Compound  Symmetry  Theory  Remark  Mixing energy relative to KCl and KI in the Fm-3m structure [meV atom⁻¹]
ordered KI0.75Cl0.25  Pm-3m  PET-OMAD-S (machine-learned potential)  doubtful: the cell and its end members may not have kept one structure  30.75